CCSD(T)//ωB97X-D3(BJ) predicts that WOF2I2 + HI → WOFI3 + HF (gas-phase protonolysis) (remark: the same calculation in ωB97M-V missed its lab check on transition metals' reaction enthalpies) has a molar reaction enthalpy ΔrH at T = 298 K of 24.7 kJ/mol. DFT-PBEsol gives diffusion of the interstitial F along the coincidence interface of Al3Sc(111) with Ta-terminated WC-type TaN(0001) (periodic interface cell with 1:4 surface cells, 0° between the lattices, TaN strain -1.6% × -1.6%) (remark: the same calculation in r2SCAN missed its lab check; an idealized interface) a migration barrier along [10-1] of 0.49 eV, a migration barrier along [-12-1] of 0.49 eV, a lowest activation energy for migration along the boundary minus that in the bulk of -0.01 eV and a migration barrier in the easiest direction minus the bulk's, plus the segregation energy of -0.24 eV. LC-ωPBE-D3(BJ)/SMD//B3LYP-D4 gives the aqueous cleavage of the Ge-Ge bond of GeH2(GeH3)-GeH3 (a cluster model of germanium) by OH⁻ (no further explicit waters, etchant at 1 mol/L, associative path) (remark: this method missed its lab check; the change with temperature is unreliable; with so few waters the barrier may be far off; ωB97M-V's barriers for Ge and SiGe are far above those from measured etch rates) a log10 of the per-bond transition state theory rate in s⁻¹ at 80 °C in 1 M etchant of -0.9. DFT-r2SCAN predicts that C_3≡C• dangling bond near the interface of SiO2 on diamond(111) (0.7 Å into the diamond from interface 1, total charge 0, reaction: C• + HF → C-F + H) (remark: one path at one site in one model; only H's modes are counted; not checked against measurements) has a zero-point energy correction to the forward activation energy, with hydrogen of -0.247 eV, a forward-barrier shift from zero-point motion with deuterium of -0.175 eV, a zero-point correction to the reverse barrier with hydrogen of -0.005 eV, a zero-point energy correction to the reverse barrier for deuterium of -0.003 eV, a zero-point energy of the products minus that of the reactants, with hydrogen of -0.243 eV and a ZPE correction to ΔE_rxn with D in place of H of -0.172 eV. rev-vdW-DF2 predicts that the reaction Ni(Me-amd)2* → Ni(Me-amd)* + Me-amd* on Al-terminated Ni2Al3(10-11) (Me-amd: N,N'-dimethylacetamidinate) (remark: this method puts whole depositions too far uphill) has a ΔE of reaction with adsorbates at infinite separation of -1.15 eV. r²SCAN ΔSCF on r²SCAN+rVV10 geometries predicts that an In atom (bonded to 2 C and O, and to O of the surface) of intact adsorbed InMe2(OiPr) on α-cristobalite SiO2(101) with 4.9 single silanols per nm² (coverage 0.61 per nm²) (remark: its lab check passed, but had no case like this; its calibration, in a metal, may not carry over; at best metastable, as a reacted form is lower) has a BE(In 3d5/2) relative to E_vac of the surface prior to adsorption (single-line experimental calibration) of 450.61 eV. RPBE on r²SCAN geometries gives a substitutional Ir impurity at the Mo site in molybdenum phosphide in P-6m2 (remark: not checked against measurements) a solution energy of Ir relative to bulk Ir and bulk Mo of 1.65 eV. r²SCAN+rVV10 predicts that a polar o-phase (Pca21) Hf0.5Zr0.5O2 (111) layer between two grounded Pt (111) contacts (6 cation planes thick, ordered alloy, fcc Pt strained to fit the film, abrupt single-domain model, polarization counted from cubic fluorite, with Si in place of all the outermost cations at its top interface, polarized away from the top interface) (remark: not checked against measurements; the film became distorted at an interface) has a mean out-of-plane polar shift between the cation and anion sublattices in the bulk of 0.17 Å. DD-PBE0 on HSE06 geometries gives Ru on In's site in bixbyite In2O3 in Ia-3 (charge +1, spin 1, on the In site with 6 O at a mean 2.18 Å, about Ci symmetry, nucleus: In with 6 O at 2.12 to 2.29 Å, 3.34 Å from the atom with the most spin, mean of 2 alike) (remark: the isotropic part lacks core polarization) an A_iso(¹¹⁵In) of 72.7 MHz and an axial hyperfine parameter b for indium-115 (with A∥ = a + 2b) of 3.13 MHz. DFT-HSE06 gives a substitutional Ir impurity at the B site in cubic boron arsenide (remark: unreliable, as a larger cell changes the relaxation energy greatly) an E_rel (e⁻ capture at q = +1) of 0.33 eV and a mean phonon energy ħω for electron capture at q = +1 of 33 meV. DFT-r2SCAN predicts that an ordered substitutional alloy with Ir occupying 1/16 of the Ru sites in ruthenium in P6_3/mmc (P-6m2 Ru15Ir cell, zero net charge, [0001] tensile loading, transverse and shear stresses relaxed) has a σ_true at 1% tensile strain of 5.79 GPa, a σ_true at 2.5% tensile strain of 14.0 GPa, a σ_true at 5% tensile strain of 26.4 GPa, a σ_true at 7.5% tensile strain of 36.8 GPa, a σ_true at 8.8% tensile strain of 41.1 GPa and a σ_true at 10% tensile strain of 43.7 GPa. DD-PBE0 on HSE06 geometries predicts that a substitutional F impurity at the O site paired with a vacant O site in hafnium silicate in I4_1/amd (charge -2, spin 1/2, about Cs symmetry, nucleus: Si with 4 O at 1.64 to 1.70 Å, 2.74 Å from the atom with the most spin) (remark: the isotropic part lacks core polarization) has an isotropic part of the ²⁹Si hyperfine tensor of 7.04 MHz and an axial spin-dipolar term b of the ²⁹Si A-tensor (A∥ = a_iso + 2b) of 0.75 MHz. DFT-r2SCAN gives an O atom (bonded to 1 In and 2 Ga; 3.46 Å from the defect) at an O vacancy (charge +2; the missing O was bonded to 1 In and 2 Ga; nearest metals Ga at 1.9 Å, Ga at 2.1 Å, In at 2.4 Å, In at 3.4 Å and In at 3.6 Å) in amorphous oxide of In and Ga in the atomic ratio 1:1 (remark: not checked against measurements; a learned potential made the glass; without the cell's charged background, about 0.2 eV higher per unit of positive charge; with the core hole its sign may differ) an initial-state O 1s core-level binding energy shift relative to the O average in the defect-free film of 0.02 eV and an O 1s binding energy shift without final-state effects, relative to the same atom in the absence of the defect of 0.24 eV. DFT-r2SCAN gives O on N's site near the interface of Si3N4 on the polar faces of Al0.25Ga0.75N (4.1 Å into the Al0.25Ga0.75N from interface 1, the metal face, (0001), of Al0.25Ga0.75N against Si3N4) (remark: one site in one model; shallow levels aren't counted) a lowest-energy charge state over the entire Al0.25Ga0.75N bandgap of 1 e. a collision-limit estimate on ωB97M-V//PBE0-D3(BJ) gives the gas-phase reaction [Sr(NEt2)2]2 → 2 Sr(NEt2)2 (remark: not checked against measurements) an upper bound on log10(k∞/s⁻¹) at 200 °C of -4.6, an upper bound on log10(k∞/s⁻¹) at 300 °C of -0.1 and an upper bound on log10(k∞/s⁻¹) at 400 °C of 3.1. TASK on r²SCAN+rVV10 geometries predicts that F-doped 2H-WSe2 (P63/mmc, 6.25% of Se sites substituted, 2.0×10²¹ cm⁻³) (bulk layered crystal, periodic neutral dopants, undoped r2SCAN+rVV10 lattice, site symmetry m, no SOC) (remark: not checked against measurements; another form is close in energy, and other methods may prefer it) has a shift of the lowest majority-spin component of the split CBM relative to the undoped CBM of -0.125 eV, a majority-spin spectral weight of the lowest CBM sublevel of 14 %, a shift of the second-lowest majority-spin component of the split CBM relative to the undoped CBM of -0.023 eV, a SW of the second-lowest conduction-band-edge sublevel, majority spin of 31 %, a third-lowest conduction band edge sublevel shift on doping (majority spin) of 0.067 eV and a w3 of the split conduction band minimum (majority spin) of 21 %. r²SCAN+rVV10 predicts that Hf0.5Zr0.5O2 + 3.12 at.% Be (cation basis), orthorhombic Pbca, antipolar, with 1.56% of O sites empty to balance the dopant charge (coherent with the (111) plane of the polar phase at -2% biaxial strain, in its own most stable orientation, one SQS supercell (Zr16Hf15BeO63)) (remark: not checked against measurements) has a relative energy (polar Pca2_1 film = 0) of -16.2 meV per formula unit. r²SCAN-D4//ωB97X-D3(BJ) gives the ligand-exchange pathway from WOF4 + SiH2I2 to WOF3I + SiH2FI in the gas phase (remark: not checked against measurements) a molar reaction enthalpy ΔrH at T = 298 K of -15.0 kJ/mol. DFT-HSE06 gives a substitutional Mg impurity at the Al site paired with a substitutional Mg impurity at the Al site in w-aluminum nitride (+1 charge state, S = 3/2, symmetry close to C1) a combined contribution of all aluminum atoms to the net spin magnetisation of -0.02 electrons, a combined contribution of all magnesium atoms to the net spin magnetisation of 0.09 electrons and a combined contribution of all nitrogen atoms to the net spin magnetisation of 2.94 electrons. harmonic transition-state theory on rev-vdW-DF2 predicts that bond cleavage in CH3CH2OH* to yield CH2CH2OH* and H* on Mo(110) with an acetylacetonate adlayer of 2.3 ligands nm⁻² (1.75 nm² cell, acac: acetylacetonate) (remark: this method missed its lab check on clean surfaces' barriers; the layer has a lower arrangement that the search missed; any barrier to entering the layer is left out) has a log10 of the unblocked reaction probability per gas-surface encounter at 300 °C (no blocking by the layer) of -3.6. rev-vdW-DF2 gives an ordered monolayer of the thiol C6H5F9S (R-SH → RS* + ½ H2, R = 1H,1H,2H,2H-perfluorohexyl) on bare RuAl(110) (2.66 molecules per nm², 1 per cell) (remark: this kind of calculation missed its lab check; r2SCAN+rVV10's magnetism here may be an artefact) a ML thickness (top atom of uncoated substrate to top atom of film, leaving out H) of 7.8 Å. r²SCAN on PBEsol geometries predicts that randomly distributed Ge_Al substitutional defects in copper dialuminide in I4/mcm (defect-to-lattice-site ratio 11.9:100, corresponding to 18% of the aluminum positions) has a g(EF), electronic density of states per atom at the Fermi level of 0.27 states/(eV atom). ωB97M-V/SMD//B3LYP-D4 with no outer waters predicts that the aqueous conversion of [WO(C2H4NO2)(OH)2(H2O)] (distorted octahedral, doublet, ligand bound by 1 amine N and 1 carboxyl O) to [WO(C2H5NO2)(OH)3] (trigonal bipyramidal, doublet, ligand bound by 1 carboxyl O, protonated at amine N) (balanced by liquid water; ligand, in any protonation state: glycinate) (remark: not checked against measurements) has a standard free energy change ΔG° at 25 °C of 6.1 kJ/mol. DD-RSH-CAM predicts that an interstitial Pt atom in cubic lanthanum oxide (remark: the guest may have taken a host atom's site) has a nearest-neighbor Pt-La distance (charge state -2) of 2.68 Å. r²SCAN with semicore states predicts that an O atom (bonded to 2 In and 1 Ga at 1.82 to 2.12 Å) in amorphous oxide of In and Ga in the atomic ratio 1:2 (melt-quench model no. 6, without defects) (remark: such values missed their lab check; a learned potential made the glass) has a C_Q(¹⁷O) of 4.96 MHz. DFT-PBEsol predicts that the band of the O-H stretch of hydrogen-bonded OH bonded to two Al (2 modes per cell) at the reacting site before the step O-H* + (O)2HfCl2* → (O)3HfCl* + HCl (earlier: HfCl4 binds at O-H and loses Cl as HCl, then the grafted group loses Cl as HCl to another O-H) on hydroxylated α-Al2O3(0001), with 15.3 bridging OH per nm² (1.4 nm² cell) has a ⟨d⟩ of the stretching bonds of 0.986 Å. optB88-vdW//rev-vdW-DF2 predicts that atomic H adsorbed on Si-terminated IrSi(011) (axes b < a < c) precovered with 8.9 I per nm² (1.57 nm² cell) (remark: the same calculation in rev-vdW-DF2 missed its lab check on clean surfaces) has a ΔEf (vs. H2(g)) of -0.39 eV and a shift in adsorption energy vs. the clean surface (positive if weaker) of -0.10 eV. r²SCAN+rVV10//rev-vdW-DF2 gives the elementary reaction TiCl4(ads) + SiH3(ads) → TiCl3(ads) + SiH3Cl(ads) on the Si/Ti-terminated (131) surface of C54-TiSi2 in the a < b < c setting (remark: the same calculation in rev-vdW-DF2 missed its lab check; the saddle has no imaginary mode on a rigid slab; the barrier may be too low, as DFT didn't follow the whole path) an activation energy Ea (reference: reactants adsorbed separately) of 1.44 eV. DFT-PBEsol predicts that Ga diffusion along the Σ11 (113)[1-10] symmetric tilt grain boundary in fcc Ir (remark: the same calculation in r2SCAN missed its lab check) has a migration energy of the Ga–vacancy pair on Ir sites along [1-10] of 1.49 eV and a migration energy of the Ga–vacancy pair on Ir sites along [33-2] of 2.67 eV. HSE06 on r²SCAN geometries gives an In atom (with a share of the trapped electrons; neighbours O at 2.09, 2.20, 2.31 and 2.32 Å; nearest metal In at 2.89 Å; 2.71 Å from the defect) at interstitial H (charge -1; as a hydroxyl; nearest metals Ga at 2.5 Å, In at 2.7 Å, In at 2.9 Å, In at 2.9 Å and In at 2.9 Å) in amorphous indium gallium zinc oxide with an atomic ratio of In:Ga:Zn = 10:1:1 (remark: such values missed their lab check, which had only other elements; a learned potential made the glass; metals trap two of the electrons, and in HSE06 such forms are almost never as stable as charge +1) a C_Q (e²qQ/h) of ¹¹⁵In of -406 MHz and an EFG asymmetry parameter η of 0.19. DD-r²SCAN gives a substitutional Ag impurity at the Zn site paired with a vacant S site in zinc-blende ZnS (energetically preferred configuration in each charge state) (remark: not checked against measurements) a minimum principal component of the elastic dipole tensor, charge state +1, Fermi level at the valence band maximum (positive for expansion) of 7.3 eV, an intermediate principal value of the force dipole tensor (elastic dipole, positive for dilation of the crystal) in the +1 charge state, EF at the valence band top of 12.1 eV and a largest principal value of the elastic dipole tensor in charge state +1 with the Fermi level at the VBM (positive for lattice expansion) of 12.1 eV. LAK on r²SCAN geometries predicts that an H atom (neighbours Zn at 1.68 Å (which has 3 O), In at 2.13 Å (5 O); nearest O at 2.69 and 3.08 Å) at an O vacancy holding one H (charge 0; as H on metal; the missing O was bonded to 2 In and 1 Zn; nearest metals In at 2.1 Å, Zn at 2.2 Å, In at 2.4 Å, Ga at 3.1 Å and Ga at 3.8 Å) in low-density amorphous structure of InGaZnO4 at 4.75 grams per cubic centimetre (remark: a learned potential made the glass; it may ionize in a larger cell; this form is never the stable one in HSE06) has a s-channel spin population in the atom's projector augmented-wave sphere of 0.015 electrons.